Relaxed structures from a DFT study of AlH3I adsorbed on Al/Cu-terminated η2-CuAl(001) (axes b < c < a)

They can include metastable forms and reference structures, such as a clean host or a free molecule. Learned potentials proposed many of the starting structures, and made any amorphous part.

A slab (Al61Cu55H3I), relaxed in rev-vdW-DF2 with the first 80 atoms held:
120
Lattice="11.861 0 0 -5.7262 10.3872 0 0 0 27.5" pbc="T T F"
Al 3.222 1.439 6
Cu 5.719 1.651 6.026
Al -0.295 3.516 6
Cu 2.202 3.728 6.026
Al 8.048 5.594 6
Cu -1.315 5.806 6.026
Al 4.531 7.671 6
Cu 7.028 7.883 6.026
Al 1.013 9.749 6
Cu 3.511 9.961 6.026
Al 8.217 1.863 6.053
Al 4.699 3.94 6.053
Al 1.182 6.018 6.053
Al -2.335 8.095 6.053
Al 6.008 10.173 6.053
Cu 1.074 1.818 7.314
Cu 9.417 3.895 7.314
Cu 5.9 5.973 7.314
Cu 2.382 8.05 7.314
Cu -1.135 10.128 7.314
Cu 10.333 1.429 7.399
Cu 6.815 3.507 7.399
Cu 3.298 5.584 7.399
Cu -0.219 7.662 7.399
Cu -3.737 9.739 7.399
Al 5.745 1.694 8.638
Al 2.228 3.772 8.638
Al -1.29 5.849 8.638
Al 7.054 7.926 8.638
Al 3.536 10.004 8.638
Al 2.954 0.985 8.86
Al -0.563 3.063 8.86
Al 7.78 5.14 8.86
Al 4.263 7.217 8.86
Al 0.745 9.295 8.86
Al 0.163 0.276 9.083
Al 8.507 2.353 9.083
Al 4.989 4.431 9.083
Al 1.472 6.508 9.083
Al -2.046 8.586 9.083
Cu 7.436 0.541 10.321
Cu 3.919 2.618 10.321
Cu 0.401 4.696 10.321
Cu -3.116 6.773 10.321
Cu 5.227 8.851 10.321
Cu 4.834 0.152 10.406
Cu 1.317 2.229 10.406
Cu -2.201 4.307 10.406
Cu 6.143 6.384 10.406
Cu 2.625 8.462 10.406
Al 9.552 0.107 11.668
Cu 0.189 0.319 11.694
Al 2.686 0.531 11.72
Al 6.035 2.185 11.668
Cu 8.532 2.397 11.694
Al -0.832 2.608 11.72
Al 2.517 4.262 11.668
Cu 5.015 4.474 11.694
Al 7.512 4.686 11.72
Al -1 6.34 11.668
Cu 1.497 6.551 11.694
Al 3.995 6.763 11.72
Al -4.518 8.417 11.668
Cu -2.02 8.629 11.694
Al 0.477 8.841 11.72
Cu 7.404 0.486 12.982
Cu 3.886 2.564 12.982
Cu 0.369 4.641 12.982
Cu -3.148 6.718 12.982
Cu 5.195 8.796 12.982
Cu 4.802 0.097 13.067
Cu 1.284 2.175 13.067
Cu -2.233 4.252 13.067
Cu 6.111 6.33 13.067
Cu 2.593 8.407 13.067
Al 0.214 0.362 14.305
Al 8.557 2.44 14.305
Al 5.04 4.517 14.305
Al 1.523 6.595 14.305
Al -1.995 8.672 14.305
Al 2.265 3.849 14.521
Al -1.248 5.92 14.543
Al 7.103 7.997 14.521
Al 5.774 1.737 14.56
Al 3.56 10.049 14.56
Al 2.942 1.039 14.73
Al -0.535 3.114 14.744
Al 7.811 5.19 14.744
Al 4.316 7.233 14.73
Al 0.765 9.329 14.734
Cu 10.231 1.306 16.042
Cu 6.757 3.358 16.042
Cu 7.683 0.96 16.127
Cu 4.162 3.051 16.145
Cu 3.203 5.451 16.071
Cu -0.292 7.538 16.083
Cu 5.489 9.273 16.145
Cu -3.807 9.591 16.071
Cu 0.652 5.143 16.194
Cu -2.845 7.209 16.194
Al 0.556 0.971 17.12
Al 5.407 5.111 17.12
Al 1.914 7.271 17.148
Al -1.591 9.341 17.148
Cu 3.019 1.142 17.228
Cu -0.495 3.197 17.241
Cu 7.865 5.265 17.241
Cu 4.369 7.35 17.228
Al 1.988 3.377 17.294
Al -1.557 5.397 17.289
Al 6.823 7.526 17.294
Cu 0.861 9.491 17.258
Al 5.478 1.405 17.448
Al 8.851 2.937 17.403
Al 3.412 9.63 17.448
Al 7.56 0.751 19.03
H 6.085 1.837 18.962
H 8.441 2.242 18.961
H 3.497 10.371 18.962
I 1.311 10.251 21.339

A slab (Al61Cu55H3I), relaxed in rev-vdW-DF2 with the first 80 atoms held:
120
Lattice="11.861 0 0 -5.7262 10.3872 0 0 0 27.5" pbc="T T F"
Al 3.222 1.439 6
Cu 5.719 1.651 6.026
Al -0.295 3.516 6
Cu 2.202 3.728 6.026
Al 8.048 5.594 6
Cu -1.315 5.806 6.026
Al 4.531 7.671 6
Cu 7.028 7.883 6.026
Al 1.013 9.749 6
Cu 3.511 9.961 6.026
Al 8.217 1.863 6.053
Al 4.699 3.94 6.053
Al 1.182 6.018 6.053
Al -2.335 8.095 6.053
Al 6.008 10.173 6.053
Cu 1.074 1.818 7.314
Cu 9.417 3.895 7.314
Cu 5.9 5.973 7.314
Cu 2.382 8.05 7.314
Cu -1.135 10.128 7.314
Cu 10.333 1.429 7.399
Cu 6.815 3.507 7.399
Cu 3.298 5.584 7.399
Cu -0.219 7.662 7.399
Cu -3.737 9.739 7.399
Al 5.745 1.694 8.638
Al 2.228 3.772 8.638
Al -1.29 5.849 8.638
Al 7.054 7.926 8.638
Al 3.536 10.004 8.638
Al 2.954 0.985 8.86
Al -0.563 3.063 8.86
Al 7.78 5.14 8.86
Al 4.263 7.217 8.86
Al 0.745 9.295 8.86
Al 0.163 0.276 9.083
Al 8.507 2.353 9.083
Al 4.989 4.431 9.083
Al 1.472 6.508 9.083
Al -2.046 8.586 9.083
Cu 7.436 0.541 10.321
Cu 3.919 2.618 10.321
Cu 0.401 4.696 10.321
Cu -3.116 6.773 10.321
Cu 5.227 8.851 10.321
Cu 4.834 0.152 10.406
Cu 1.317 2.229 10.406
Cu -2.201 4.307 10.406
Cu 6.143 6.384 10.406
Cu 2.625 8.462 10.406
Al 9.552 0.107 11.668
Cu 0.189 0.319 11.694
Al 2.686 0.531 11.72
Al 6.035 2.185 11.668
Cu 8.532 2.397 11.694
Al -0.832 2.608 11.72
Al 2.517 4.262 11.668
Cu 5.015 4.474 11.694
Al 7.512 4.686 11.72
Al -1 6.34 11.668
Cu 1.497 6.551 11.694
Al 3.995 6.763 11.72
Al -4.518 8.417 11.668
Cu -2.02 8.629 11.694
Al 0.477 8.841 11.72
Cu 7.404 0.486 12.982
Cu 3.886 2.564 12.982
Cu 0.369 4.641 12.982
Cu -3.148 6.718 12.982
Cu 5.195 8.796 12.982
Cu 4.802 0.097 13.067
Cu 1.284 2.175 13.067
Cu -2.233 4.252 13.067
Cu 6.111 6.33 13.067
Cu 2.593 8.407 13.067
Al 0.214 0.362 14.305
Al 8.557 2.44 14.305
Al 5.04 4.517 14.305
Al 1.523 6.595 14.305
Al -1.995 8.672 14.305
Al 5.79 1.77 14.524
Al 2.269 3.844 14.525
Al 3.579 10.075 14.525
Al -1.271 5.902 14.573
Al 7.091 7.968 14.573
Al 2.986 1.028 14.741
Al -0.51 3.087 14.733
Al 7.801 5.175 14.723
Al 4.258 7.276 14.733
Al 0.767 9.343 14.741
Cu 10.249 1.296 16.066
Cu 6.738 3.376 16.058
Cu 3.222 5.446 16.066
Cu -0.327 7.541 16.078
Cu -3.791 9.586 16.078
Cu 7.706 0.993 16.177
Cu 4.184 3.073 16.177
Cu 0.648 5.139 16.171
Cu -2.854 7.218 16.179
Cu 5.496 9.28 16.171
Al 0.588 0.976 17.116
Al 8.947 3.115 17.132
Al 5.444 5.184 17.132
Al 1.88 7.218 17.116
Cu 3.043 1.147 17.224
Cu -0.465 3.209 17.229
Cu 7.882 5.312 17.212
Cu 4.343 7.374 17.228
Cu 0.845 9.451 17.224
Al 5.493 1.268 17.252
Al 1.993 3.393 17.298
Al 3.318 9.616 17.298
Al -1.661 9.237 17.386
Al -1.453 5.489 17.489
Al 6.817 7.61 17.489
H -1.47 6.015 19.09
H 7.286 7.849 19.09
Al -3.234 6.574 19.287
I -1.892 8.845 20.073
H 8.19 5.834 20.622

A slab (Al61Cu55H3I), relaxed in rev-vdW-DF2 with the first 80 atoms held:
120
Lattice="11.861 0 0 -5.7262 10.3872 0 0 0 27.5" pbc="T T F"
Al 3.222 1.439 6
Cu 5.719 1.651 6.026
Al -0.295 3.516 6
Cu 2.202 3.728 6.026
Al 8.048 5.594 6
Cu -1.315 5.806 6.026
Al 4.531 7.671 6
Cu 7.028 7.883 6.026
Al 1.013 9.749 6
Cu 3.511 9.961 6.026
Al 8.217 1.863 6.053
Al 4.699 3.94 6.053
Al 1.182 6.018 6.053
Al -2.335 8.095 6.053
Al 6.008 10.173 6.053
Cu 1.074 1.818 7.314
Cu 9.417 3.895 7.314
Cu 5.9 5.973 7.314
Cu 2.382 8.05 7.314
Cu -1.135 10.128 7.314
Cu 10.333 1.429 7.399
Cu 6.815 3.507 7.399
Cu 3.298 5.584 7.399
Cu -0.219 7.662 7.399
Cu -3.737 9.739 7.399
Al 5.745 1.694 8.638
Al 2.228 3.772 8.638
Al -1.29 5.849 8.638
Al 7.054 7.926 8.638
Al 3.536 10.004 8.638
Al 2.954 0.985 8.86
Al -0.563 3.063 8.86
Al 7.78 5.14 8.86
Al 4.263 7.217 8.86
Al 0.745 9.295 8.86
Al 0.163 0.276 9.083
Al 8.507 2.353 9.083
Al 4.989 4.431 9.083
Al 1.472 6.508 9.083
Al -2.046 8.586 9.083
Cu 7.436 0.541 10.321
Cu 3.919 2.618 10.321
Cu 0.401 4.696 10.321
Cu -3.116 6.773 10.321
Cu 5.227 8.851 10.321
Cu 4.834 0.152 10.406
Cu 1.317 2.229 10.406
Cu -2.201 4.307 10.406
Cu 6.143 6.384 10.406
Cu 2.625 8.462 10.406
Al 9.552 0.107 11.668
Cu 0.189 0.319 11.694
Al 2.686 0.531 11.72
Al 6.035 2.185 11.668
Cu 8.532 2.397 11.694
Al -0.832 2.608 11.72
Al 2.517 4.262 11.668
Cu 5.015 4.474 11.694
Al 7.512 4.686 11.72
Al -1 6.34 11.668
Cu 1.497 6.551 11.694
Al 3.995 6.763 11.72
Al -4.518 8.417 11.668
Cu -2.02 8.629 11.694
Al 0.477 8.841 11.72
Cu 7.404 0.486 12.982
Cu 3.886 2.564 12.982
Cu 0.369 4.641 12.982
Cu -3.148 6.718 12.982
Cu 5.195 8.796 12.982
Cu 4.802 0.097 13.067
Cu 1.284 2.175 13.067
Cu -2.233 4.252 13.067
Cu 6.111 6.33 13.067
Cu 2.593 8.407 13.067
Al 0.214 0.362 14.305
Al 8.557 2.44 14.305
Al 5.04 4.517 14.305
Al 1.523 6.595 14.305
Al -1.995 8.672 14.305
Al 5.765 1.771 14.548
Al 2.285 3.827 14.548
Al -1.255 5.924 14.513
Al 7.097 8 14.525
Al 3.585 10.071 14.513
Al -0.564 3.119 14.729
Al 7.807 5.189 14.742
Al 4.292 7.265 14.742
Al 0.795 9.321 14.729
Al 2.989 1.044 14.801
Cu 10.243 1.293 16.048
Cu -0.295 7.517 16.048
Cu 7.701 0.962 16.134
Cu 6.719 3.388 16.054
Cu 0.642 5.132 16.134
Cu 3.24 5.442 16.054
Cu -3.818 9.601 16.065
Cu -2.856 7.211 16.177
Cu 5.485 9.29 16.177
Cu 4.173 3.048 16.303
Al 0.574 1.02 17.109
Al 8.894 3.047 17.132
Al 1.892 7.183 17.132
Al -1.592 9.305 17.109
Cu -0.515 3.22 17.232
Cu 7.869 5.287 17.238
Cu 4.349 7.367 17.238
Cu 0.859 9.413 17.232
Al -1.522 5.459 17.294
Al 6.804 7.504 17.264
Al 3.306 9.613 17.294
Cu 3.008 1.077 17.361
Al 5.647 1.288 17.408
Al 1.919 3.49 17.408
Al 5.377 5.087 17.355
Al 4.001 2.758 18.891
H 5.551 1.887 19.021
H 2.49 3.695 19.021
H 3.133 1.287 19.085
I 5.158 4.718 20.224

A slab (Al61Cu55H3I), relaxed in rev-vdW-DF2 with the first 80 atoms held:
120
Lattice="11.861 0 0 -5.7262 10.3872 0 0 0 27.5" pbc="T T F"
Al 3.222 1.439 6
Cu 5.719 1.651 6.026
Al -0.295 3.516 6
Cu 2.202 3.728 6.026
Al 8.048 5.594 6
Cu -1.315 5.806 6.026
Al 4.531 7.671 6
Cu 7.028 7.883 6.026
Al 1.013 9.749 6
Cu 3.511 9.961 6.026
Al 8.217 1.863 6.053
Al 4.699 3.94 6.053
Al 1.182 6.018 6.053
Al -2.335 8.095 6.053
Al 6.008 10.173 6.053
Cu 1.074 1.818 7.314
Cu 9.417 3.895 7.314
Cu 5.9 5.973 7.314
Cu 2.382 8.05 7.314
Cu -1.135 10.128 7.314
Cu 10.333 1.429 7.399
Cu 6.815 3.507 7.399
Cu 3.298 5.584 7.399
Cu -0.219 7.662 7.399
Cu -3.737 9.739 7.399
Al 5.745 1.694 8.638
Al 2.228 3.772 8.638
Al -1.29 5.849 8.638
Al 7.054 7.926 8.638
Al 3.536 10.004 8.638
Al 2.954 0.985 8.86
Al -0.563 3.063 8.86
Al 7.78 5.14 8.86
Al 4.263 7.217 8.86
Al 0.745 9.295 8.86
Al 0.163 0.276 9.083
Al 8.507 2.353 9.083
Al 4.989 4.431 9.083
Al 1.472 6.508 9.083
Al -2.046 8.586 9.083
Cu 7.436 0.541 10.321
Cu 3.919 2.618 10.321
Cu 0.401 4.696 10.321
Cu -3.116 6.773 10.321
Cu 5.227 8.851 10.321
Cu 4.834 0.152 10.406
Cu 1.317 2.229 10.406
Cu -2.201 4.307 10.406
Cu 6.143 6.384 10.406
Cu 2.625 8.462 10.406
Al 9.552 0.107 11.668
Cu 0.189 0.319 11.694
Al 2.686 0.531 11.72
Al 6.035 2.185 11.668
Cu 8.532 2.397 11.694
Al -0.832 2.608 11.72
Al 2.517 4.262 11.668
Cu 5.015 4.474 11.694
Al 7.512 4.686 11.72
Al -1 6.34 11.668
Cu 1.497 6.551 11.694
Al 3.995 6.763 11.72
Al -4.518 8.417 11.668
Cu -2.02 8.629 11.694
Al 0.477 8.841 11.72
Cu 7.404 0.486 12.982
Cu 3.886 2.564 12.982
Cu 0.369 4.641 12.982
Cu -3.148 6.718 12.982
Cu 5.195 8.796 12.982
Cu 4.802 0.097 13.067
Cu 1.284 2.175 13.067
Cu -2.233 4.252 13.067
Cu 6.111 6.33 13.067
Cu 2.593 8.407 13.067
Al 0.214 0.362 14.305
Al 8.557 2.44 14.305
Al 5.04 4.517 14.305
Al 1.523 6.595 14.305
Al -1.995 8.672 14.305
Al 5.796 1.77 14.508
Al 2.268 3.851 14.508
Al -1.254 5.909 14.515
Al 3.567 10.065 14.515
Al 7.098 7.987 14.557
Al -0.53 3.114 14.738
Al 7.818 5.162 14.733
Al 4.264 7.256 14.733
Al 0.767 9.35 14.729
Al 2.987 1.041 14.824
Cu 10.229 1.3 16.023
Cu -0.285 7.512 16.023
Cu 6.72 3.367 16.074
Cu 3.218 5.424 16.078
Cu -2.877 7.188 16.121
Cu 5.477 9.249 16.096
Cu 7.702 0.975 16.155
Cu 4.161 3.025 16.182
Cu 0.648 5.13 16.163
Cu -3.814 9.593 16.171
Al 8.915 3.068 17.125
Al 1.898 7.207 17.118
Al 5.512 1.242 17.244
Cu -0.508 3.236 17.243
Al 1.937 3.314 17.231
Al 5.41 5.144 17.153
Cu 7.862 5.301 17.236
Cu 4.354 7.365 17.232
Cu 0.889 9.433 17.218
Al 0.398 0.952 17.295
Al -1.531 5.496 17.314
Al -1.551 9.15 17.286
Al 3.349 9.622 17.297
Cu 3.051 1.107 17.412
Al 6.833 7.565 17.445
Al -3.826 9.776 18.816
H 0.398 0.265 18.927
H 7.125 8.324 19.004
H 2.771 0.886 19.059
I -1.785 8.441 20.044
